Simulation summary

At the DFT (PBEsol) level, lead tin telluride (PbSnTe2) (space group P4/mmm, tetragonal) shows an a-axis lattice constant of 4.504 Å, a c of 6.371 Å, a mass density of 7.465 g/cc, an average nearest-neighbor distance ⟨dNN⟩ of 3.185 Å, a smallest first-neighbour distance of tin of 3.185 Å and a longest Sn bond length in the first coordination shell of 3.185 Å.

According to DFT (PBEsol), Ta3V3GaGe (space group R3) (at 10 GPa) has an a-axis lattice constant of 6.904 Å, a c of 8.340 Å, a mass density of 12.12 g/cc, an average nearest-neighbor distance ⟨dNN⟩ of 2.486 Å, a smallest first-neighbour distance of gallium of 2.689 Å and a longest Ga bond length in the first coordination shell of 2.764 Å.

According to DFT (PBEsol), Li4SrSe2I2 (space group P4/mmm, tetragonal) (uniaxially strained by +1% along [110]) has an a-axis lattice constant of 4.703 Å, a c of 11.21 Å, a mass density of 3.532 g/cc, an average nearest-neighbor distance ⟨dNN⟩ of 2.681 Å, a smallest first-neighbour distance of selenium of 2.476 Å and a longest Se bond length in the first coordination shell of 2.476 Å.

At the DFT (PBEsol) level, InGaAl3P5 (space group Imm2) shows an a-axis lattice constant of 3.918 Å, a b lattice parameter of 3.922 Å, a c of 27.73 Å, a mass density of 3.277 g/cc, an average nearest-neighbor distance ⟨dNN⟩ of 2.386 Å and a smallest first-neighbour distance of indium of 2.510 Å.

At the DFT (PBEsol) level, Ni4TiSiO8 (space group F-43m, cubic) shows an a-axis lattice constant of 8.147 Å, a mass density of 5.389 g/cc, an average nearest-neighbor distance ⟨dNN⟩ of 1.823 Å, a smallest first-neighbour distance of oxygen of 1.673 Å and a longest O bond length in the first coordination shell of 2.000 Å.

At the r2SCAN meta-GGA level, Si3Ge2Sn (space group Imm2, orthorhombic) (-1.2% equibiaxial strain in (001)) shows an a-axis lattice constant of 3.964 Å, a b lattice parameter of 3.984 Å, a c of 17.30 Å, a mass density of 4.232 g/cc, an average nearest-neighbor distance ⟨dNN⟩ of 2.422 Å and a smallest first-neighbour distance of tin of 2.544 Å.

At the DFT (PBEsol) level, intermetallic HfZr2Cr (space group Pmmm, orthorhombic) (-3% equibiaxial strain in (010)) shows an a-axis lattice constant of 3.199 Å, a b lattice parameter of 4.944 Å, a c of 4.731 Å, a mass density of 9.163 g/cc, an average nearest-neighbor distance ⟨dNN⟩ of 2.856 Å and a smallest first-neighbour distance of chromium of 2.856 Å.

According to DFT-LDA, AlBN2 (space group P-4m2, tetragonal) has an a-axis lattice constant of 2.777 Å, a c of 4.102 Å, a mass density of 3.456 g/cc, an average nearest-neighbor distance ⟨dNN⟩ of 1.681 Å, a smallest first-neighbour distance of aluminum of 1.831 Å and a longest Al bond length in the first coordination shell of 1.831 Å.

According to DFT (PBE), intermetallic TbFe4Al2 (space group P42/mnm, tetragonal) has an a-axis lattice constant of 7.154 Å and a c of 4.043 Å.

According to r2SCAN meta-GGA, Zn7S4Se3 (space group R3m) (-0.8% biaxial strain in the (0001) plane) has an a-axis lattice constant of 3.863 Å, a c of 67.13 Å, a mass density of 4.726 g/cc, an average nearest-neighbor distance ⟨dNN⟩ of 2.356 Å, a smallest first-neighbour distance of sulfur of 2.326 Å and a longest S bond length in the first coordination shell of 2.353 Å.

At the PBE+U level, Sr2CoNi2F10 (space group C2/m) shows an a-axis lattice constant of 18.27 Å, a b lattice parameter of 5.938 Å, a c of 7.658 Å and a β (conventional cell) of 110.3 °.

At the DFT (PBEsol) level, chromium titanium niobium nitride (CrTiNbN3) (space group P-3m1, trigonal) (uniaxially strained by +3.6% along [0001]) shows an a-axis lattice constant of 2.974 Å, a c of 14.94 Å, a mass density of 6.817 g/cc, an average nearest-neighbor distance ⟨dNN⟩ of 2.104 Å, a smallest first-neighbour distance of nitrogen of 2.059 Å and a longest N bond length in the first coordination shell of 2.194 Å.